We ran HISS on a Ge-centred dangling bond with Si₂Ge back-bonds near the SiO2/Si0.5Ge0.5(001) interface with Si0.5Ge0.5 at its own relaxed lattice constant (0.9 Å into the Si0.5Ge0.5 from interface 1, total charge 0, reaction: Ge• + HF → Ge-F + H) (remark: one path at one site in one model; the released atom ends up bonded, not free; not checked against measurements) and found that its IS energy referenced to the separated reactants, neutral dangling bond and gas-phase HF is -0.13 eV, its transition-state energy relative to the isolated neutral dangling bond and gas-phase HF is 1.40 eV and its ΔE_rxn (separated reactants → separated products) is 1.02 eV.

When a dangling bond of N3≡Ga• type near the SiO2 interface with both polar faces of Al0.25Ga0.75N (0.6 Å into the Al0.25Ga0.75N from interface 1, the metal face, (0001), of Al0.25Ga0.75N against SiO2, total charge 0, reaction: among the atoms of Ga• + HF, a step that breaks O-H and forms O-H) is calculated with r2SCAN+rVV10 (remark: one path at one site in one model; the reactants have a lower arrangement; not checked against measurements), the IS energy referenced to the separated reactants, neutral dangling bond and gas-phase HF is -1.17 eV.

We ran RPBE on a Si dangling bond (backed by two Si and one O) near the interface of Al2O3 on Si(001) (0.6 Å into the Si from interface 1, the upper (001) face of Si against Al2O3, total charge 0, reaction: Si• + HF → Si-F + H) (remark: one path at one site in one model; the released atom ends up bonded, not free; not checked against measurements) and found that its IS energy referenced to the separated reactants, neutral dangling bond and gas-phase HF is 0.00 eV, its relative energy of the final state (zero: separated neutral dangling bond and HF gas molecule) is -0.18 eV and its ΔE_rxn (separated reactants → separated products) is 0.56 eV.

When a Si dangling bond backed by two C and one N near the nitrided SiO2/4H-SiC(11-20) interface (0.6 Å into the 4H-SiC from interface 1, total charge 0, reaction: Si• + HF → Si-F + H) is calculated with r2SCAN+rVV10 (remark: one path at one site in one model; not checked against measurements), the IS energy referenced to the separated reactants, neutral dangling bond and gas-phase HF is -0.24 eV, the transition-state energy relative to the isolated neutral dangling bond and gas-phase HF is 0.50 eV and the ΔE_rxn (separated reactants → separated products) is -0.83 eV.